First-principles data

gas-phase conversion of Si(CH3)4 to Si(CH3)3(NHNH2) via protonolysis by N2H4 with release of CH4 / r²SCAN-D4//ωB97X-D3(BJ) / heat of reaction ΔH at 298 K -62.1 kJ/mol
an adlayer of NH on Al/Cu-terminated η2-CuAl(001) (axes b < c < a), 1.23 nm² cell / rev-vdW-DF2 (remark: the surface itself rearranges; at best metastable in rev-vdW-DF2) / WF at 8.9 per nm² 3.04 eV / Δq_Bader per adsorbate (mean, negative for electron gain) at 8.9 nm⁻² -1.49 e
O-covered Ir(111) (8.8 O atoms per nm² on the terrace), etch step *IrO2 + *O → IrO3(g) (the Ir is an adatom, and takes O from the terrace), 1.02 nm² cell / transition-state theory on r²SCAN+rVV10 (remark: not checked against measurements; a higher saddle may lie on the way; its electronic state is in doubt; the products lie above the transition state) / log10 of the rate coefficient for barrier crossing in s⁻¹ at 25 °C -1.4 / log10 of the rate coefficient for barrier crossing in s⁻¹ at 250 °C 4.8 / log10 of the rate coefficient for barrier crossing in s⁻¹ at 600 °C 8.1
bare TiN(100), C atom (bonded to 3 F and C; one of 2 alike) of intact adsorbed hexafluoroacetylacetone (enol), coverage 0.86 per nm² / PBEsol ΔSCF on r²SCAN+rVV10 geometries (remark: not checked against measurements; at best metastable, as a reacted form is lower) / core-level C 1s binding-energy shift (relative to C bonded to 3 F and C in gaseous Hhfac, a mean over 2 such atoms, after adding the adsorbate-free surface's work function) -3.97 eV
TiSi (space group Pnma), In migration by the vacancy mechanism, on Si's site, paired with a vacancy of Si, axes b < c < a / r2SCAN meta-GGA (remark: not checked against measurements; activation energies built on it missed their lab check) / migration energy along [100] 3.36 eV / upper bound on the 3D migration barrier 3.66 eV / maximum saddle-point energy of the dopant-moving jumps, with the lowest dopant–vacancy pair as zero 2.80 eV
bare Ru(0001), band of the antisymmetric deformation of CH3 bonded to C (2 modes per cell) at the reacting site before the step Et* → CH2=CH2* + H* (earlier: Et is adsorbed alone), 1.0 nm² cell / rev-vdW-DF2 (remark: such values missed their lab check in r2SCAN+rVV10) / intensity-weighted mean harmonic frequency 1421 cm^-1
fluorinated α-Al2O3(0001) with 15.3×10¹⁴ F/cm², reaction Al(CF3COO)3* → Al vacancy + Al(CF3COO)3(g) at a top Al atom (originally bonded to 3 O and 3 F), 1.37 nm² cell / r²SCAN+rVV10 (remark: not checked against measurements) / ΔE_des of the etch product 3.45 eV
bilayer of WSiGeN4 (N-Si-N-W-N-Ge-N from the bottom) on MoSi2N4 in AbBcBbA BcCaCcB stacking, sites lettered from the bottom, anions in capitals, strained to a common lattice / r²SCAN+rVV10 (remark: not checked against measurements) / spacing of the atomic planes bounding the van der Waals gap 2.987 Å / electrostatic potential offset between vacuum plateaus (top minus bottom) -411.4 mV / interlayer shear phonon frequency with the layers treated as rigid 17.2 cm^-1 / interlayer breathing mode of rigid layers 30.8 cm^-1 / electron transfer from the bottom layer to the top layer -3.00 ×10¹² cm⁻²
Ga on Si's site near the interface of amorphous SiO2 on amorphous InGaZnO4 (model 2), 0.6 Å into the amorphous SiO2 from interface 1, at a site bonded to 4 O / HSE06 hybrid DFT (remark: one site in one model; shallow levels aren't counted) / stable charge state at the a-InGaZnO4 VBM 0.00 e / most stable charge state when EF lies at the CBM of a-InGaZnO4 -1 e
amorphous InGaZnO4 with 6.9 OH/nm², band of the bend of OH bonded to Ga (mixed with the bend of OH bonded to two Zn; one mode per cell) at the reacting site before the step O-H* + O-SiH3* → (O)2SiH2* + H2 (earlier: SiH3(NiPr2) binds at O-H and loses NiPr2 as HNiPr2), 1.2 nm² cell / r²SCAN+rVV10 (remark: not checked against measurements; one small patch, and a learned potential made the glass) / integrated IR absorption intensity per cell, polarised along the surface normal 6.1 km/mol
gas-phase reaction HfCpCl3 → HfCpCl2 + Cl / a collision-limit estimate on ωB97M-V//PBE0-D3(BJ) (remark: not checked against measurements) / log10(k∞,max/s⁻¹) at 200 °C -37.2 / log10(k∞,max/s⁻¹) at 300 °C -27.8 / log10(k∞,max/s⁻¹) at 400 °C -21.2
AlH(CH3)2 adsorbed on Al-terminated γ-TiAl(110) precovered with 10.2 CH3 per nm², 1.37 nm² cell / r²SCAN+rVV10//rev-vdW-DF2 (remark: the same calculation in rev-vdW-DF2 missed its lab check on clean surfaces; the surface itself rearranges; an adsorbed state may be short-lived; it may split as it lands; the layer has a lower arrangement that the search missed; may include a further rebuilding of the surface; the slab's lower magnetic state isn't used) / adsorption energy, with more negative values meaning stronger binding -0.58 eV
aqueous oxidation of the Si-H bond of SiH(CH3)2-H (a cluster model of hydrogen-rich SiC or SiCO) by H2O2, 3 further explicit waters, etchant at 1 mol/L, one-step oxidation / LC-ωPBE-D3(BJ)/SMD//B3LYP-D4 (remark: this method missed its lab check) / Gibbs free energy barrier at 25 °C (largest rise from the reactants or any preceding minimum) 166.1 kJ/mol / decadic logarithm of the Eyring–Polanyi rate per bond in s⁻¹ at 25 °C with etchant at 1 mol dm⁻³ -16.3
gas-phase conversion of InF3 to In(CH3S)F2 via protonolysis by CH3SH with release of HF / PW6B95-D3(BJ)//ωB97X-D3(BJ) (remark: the same calculation in ωB97M-V missed its lab check on activation energies; the saddle lies below the separated products) / singlet TS enthalpy relative to isolated reactants (T = 298 K) -66.7 kJ/mol
MoO2I2* dissociation to MoOI2* + O* on O/Mo(321) with an initial coverage of 10.8 O atoms/nm², 1.11 nm² cell / r²SCAN+rVV10//rev-vdW-DF2 (remark: the same calculation in rev-vdW-DF2 missed its lab check on clean surfaces' barriers; the layer rearranges into a higher form than its reference, and a lower one may exist; it may split as it lands; the barrier may be far too high, as the path may not begin at the reactant's lowest pose; the saddle has no imaginary mode on a rigid slab) / activation energy from the adsorbed reactant 1.30 eV
InP (F-43m) with Y replacing 1.56% of the In atoms (3.1×10²⁰ cm⁻³), periodic array of neutral dopants, at the undoped r2SCAN+rVV10 lattice, no spin-orbit coupling / TASK on r²SCAN geometries (remark: not checked against measurements) / impurity scattering potential for electrons (rms matrix element times cell volume) at q = 0.93 Å⁻¹ and 0.88 eV from the conduction band edge 83 eV Å³
hafnon (HfSiO4), defect pair of F on the O site and a H interstitial defect, charge +1, spin 1/2, about C1 symmetry, nucleus: O with 1 Si at 1.61 Å and 2 Hf at 2.15 to 2.25 Å, 2.06 Å from the atom with the most spin / r²SCAN on HSE06 geometries (remark: this charge is never the stable one; in a test radical the isotropic part was over 25% off the all-electron value) / ¹⁷O A_iso -50.2 MHz / uniaxial hyperfine constant b of the oxygen-17 nucleus (A∥ = a + 2b) -15.5 MHz
CF4(ads) on bare monoclinic-phase HfO2(001), coverage 0.95 per nm², intact / r²SCAN+rVV10 (remark: not checked against measurements; the surface is metastable, as it has a lower form) / Ead (negative values indicate attraction to the surface) -0.40 eV
isolated Mg adatom on clean wurtzite ZnO(10-10) / r²SCAN+rVV10 (remark: this method missed its lab check on barriers; the adatom is metastable, as it's lower once it enters or rearranges the surface) / hopping barrier along the easiest diffusion direction 0.230 eV / Ed (hopping, second easiest direction) 1.387 eV
zinc blende AlN co-doped with 12.5% Mg and 12.5% Hf on the cation sites, stress-free, one quasi-random Al36Mg6Hf6N48 cell / DFT-LDA (remark: not checked against measurements) / E − Ewz 35.4 meV per formula unit
a-In-Ga-O (cation ratio In:Ga = 2:1), O atom (bonded to 1 In and 2 Ga; 2.60 Å from the defect) at interstitial H (charge +1; as a hydroxyl; nearest metals Ga at 2.2 Å, Ga at 2.5 Å, In at 2.7 Å, In at 2.8 Å and Ga at 2.8 Å) / r2SCAN meta-GGA (remark: such values missed their lab check; a learned potential made the glass) / electric quadrupole coupling constant C_Q of the O-17 nucleus -4.28 MHz / EFG tensor asymmetry 0.89
the reaction SiH4* → SiH3* + H* on Ru/Si-terminated CsCl-type RuSi(110) precovered with 2.1 tmm per nm², 0.97 nm² cell, tmm: trimethylenemethane / r²SCAN+rVV10//rev-vdW-DF2 (remark: the same calculation in rev-vdW-DF2 missed its lab check on clean surfaces' barriers) / activation barrier for the back reaction starting from separately adsorbed products 0.59 eV / apparent activation barrier, referenced to the gas-phase reactant -1.39 eV
solid Fe(C10H12O)(CO)3 (C10H12O has SMILES CC(=O)C=CC1=CCCC=C1), molecular crystal, space group P21/c, 4 formula units per primitive cell / PBE0-D4//rev-vdW-DF2 (remark: the same calculation in rev-vdW-DF2 missed its lab check on differences between like compounds; melting and decomposition are ignored; this method overstates metal-organics' vapor pressures, on average over tenfold) / log₁₀(P_sat/Pa) at 25 °C 0.2 / log₁₀(P_sat/Pa) at 75 °C 2.6 / log₁₀(P_sat/Pa) at 125 °C 4.4 / log₁₀(P_sat/Pa) at 175 °C 5.8 / temperature giving 1 Torr saturation vapor pressure over the solid 336 K
anatase TiO2 (I41/amd) with Ta/(Ta+Ti) = 1.56% (4.6×10²⁰ cm⁻³), periodic array of neutral dopants, at the undoped r2SCAN lattice, no spin-orbit coupling / TASK on r²SCAN geometries (remark: the same calculation in HSE06 missed its lab check) / calculated Δ(EC − EV) on doping for the host-like band edges 0.043 eV
amorphous In-Ga-Zn oxide (In:Ga:Zn = 1:2:1), O atom (bonded to 2 In, 1 Ga and 1 Zn; to 2 In and 1 Ga without the defect; 3.29 Å from the defect) at interstitial H (charge -1; as a hydroxyl; nearest metals Ga at 2.3 Å, Ga at 2.4 Å, In at 2.5 Å, Ga at 2.6 Å and In at 2.9 Å) / HSE06 on r²SCAN geometries (remark: such values missed their lab check; a learned potential made the glass; metals trap two of the electrons, and in HSE06 such forms are almost never as stable as charge +1; includes a lasting rearrangement of the glass) / electric quadrupole coupling constant C_Q of the O-17 nucleus -3.38 MHz
amorphous oxide with a metal composition of In:Ga:Zn = 10:1:1, O atom (bonded to 3 In; 2.74 Å from the defect) at an O vacancy holding one H (charge -1; as H on metal; the missing O was bonded to 4 In; nearest metals In at 2.0 Å, In at 2.0 Å, In at 2.5 Å, In at 2.5 Å and Zn at 3.4 Å) / r2SCAN meta-GGA (remark: not checked against measurements; a learned potential made the glass; it may ionize in a larger cell; metals trap two of the electrons, and in HSE06 such forms are almost never as stable as charge +1; without the cell's charged background, about 0.2 eV higher per unit of positive charge; with the core hole its sign may differ) / initial-state oxygen 1s core-electron binding energy minus its mean value in the film without defects -0.27 eV / O 1s binding energy shift in the initial-state approximation, relative to the same atom without the defect 0.21 eV
amorphous oxide with a metal composition of In:Ga:Zn = 2:3:1, H atom (of a hydroxyl; nearest O at 0.974 and 2.01 Å; its O has Zn at 1.97 Å (which has 4 O), In at 2.14 Å (5 O), In at 2.55 Å (6 O)) at interstitial H (charge +1; as a hydroxyl; nearest metals Zn at 2.3 Å, Ga at 2.6 Å, In at 2.6 Å, In at 2.7 Å and Ga at 2.9 Å) / HSE06 on r²SCAN geometries (remark: such values missed their lab check, which had only other elements; a learned potential made the glass) / nuclear quadrupole coupling constant C_Q of ²H 0.269 MHz / EFG tensor asymmetry 0.04
a-Ga-Zn-O (cation ratio Ga:Zn = 2:1), O atom (bonded to 2 Ga and 1 Zn; 3.03 Å from the defect) at interstitial H (charge +1; as a hydroxyl; nearest metals Ga at 2.3 Å, Zn at 2.4 Å, Ga at 2.5 Å, Ga at 2.5 Å and Zn at 2.6 Å) / r2SCAN meta-GGA (remark: not checked against measurements; a learned potential made the glass; without the cell's charged background, about 0.2 eV higher per unit of positive charge; with the core hole its sign may differ) / initial-state oxygen 1s core-electron binding energy minus its mean value in the film without defects -0.27 eV / O 1s binding energy shift in the initial-state approximation, relative to the same atom without the defect 0.36 eV
the reaction AlF2I* → AlFI* + F* on Al-terminated D023-ZrAl3(110) / rev-vdW-DF2 (remark: this method puts whole depositions too far uphill) / reaction energy for separately adsorbed reactants and products 0.25 eV
V2AlC (space group P6_3/mmc, hexagonal), O interstitial defect, most stable site, O next to 3 Al and 2 V / r2SCAN meta-GGA / lowest of the three local vibrational mode energies of O (host atoms fixed) 54 meV / energy quantum of the second-highest of the three localised oxygen vibrations with the host held fixed 66 meV / highest of the three localised-mode energies of oxygen (frozen host) 66 meV
Si–O bond cleavage in the silicon oxynitride cluster model Si(NH2)2(OH)-OSiH3 by H3PO4 together with H3O⁺ in aqueous solution, 3 further explicit waters, etchant at 1 mol/L, its parts already together, associative path / LC-ωPBE-D3(BJ)/SMD//B3LYP-D4 (remark: this method missed its lab check; probably overstates the barrier, as another protonated group would leave first) / Gibbs free energy barrier at 25 °C (largest rise from the reactants or any preceding minimum) 48.0 kJ/mol / lg(k/s⁻¹) per bond from Eyring theory at 25 °C and c(preassociated etchant) = 1 mol/L 4.4
short-circuited Ru(0001)/Hf0.5Zr0.5O2(111)/Ru(0001) capacitor with a polar Pca2_1 film, 6 cation planes thick, ordered alloy, hcp Ru strained to fit the film, abrupt single-domain model, polarization counted from cubic fluorite, with Mg in place of all the outermost cations and 1 O removed for each outermost cation at its top interface, at the bottom electrode / LDA on r²SCAN+rVV10 geometries (remark: the same calculation in r2SCAN+rVV10 missed its lab check; includes any change in the interface's bonding) / change in electron Schottky barrier height on polarization reversal (P away from minus toward the electrode) -0.22 eV